First-principles data

With r2SCAN meta-GGA, we obtain for Os$_{4}$V$_{3}$Si (No. 229) a formation energy of -0.3 eV/atom.

With r2SCAN+U, we obtain for Ni2O3 (Fddd) a formation energy of -0.9 eV/atom. In the lab, Ni2O3 (phase not stated) shows a formation enthalpy of -489.5 kJ/mol.

Calculations on Ni2Al2Si (P-3m1) with r2SCAN meta-GGA yield a formation energy of -0.6 eV/atom.

With r2SCAN meta-GGA, we obtain for Ba4CaSn3 (I4/mcm) a formation energy of -0.8 eV/atom.

Calculations on Pb$_{3}$Cs (No. 225) with r2SCAN meta-GGA yield a formation energy of -0.2 eV/atom.

Calculations on beta-yttrium sulfofluoride with DFT (PBE) yield a formation energy of -3.0 eV/atom.

With r2SCAN+rVV10, we obtain for Na3GeSe3 (P21/c) a formation energy of -1.0 eV/atom.

With r2SCAN meta-GGA, we obtain for MnVO4 (Pnc2) a formation energy of -2.3 eV/atom.

With r2SCAN meta-GGA, we obtain for inverse Heusler CoMn$_{2}$Si (No. 216) a formation energy of -0.3 eV/atom.

Calculations on CdAl4Sb4S (R3m) with r2SCAN+rVV10 yield a formation energy of -0.4 eV/atom.

Calculations on BeBa$_{2}$Li$_{2}$Si$_{5}$O$_{14}$ (No. 5) with r2SCAN meta-GGA yield a formation energy of -3.0 eV/atom.

Calculations on Tc$_{2}$FeO$_{8}$ (No. 12) with r2SCAN+rVV10 yield a formation energy of -1.5 eV/atom.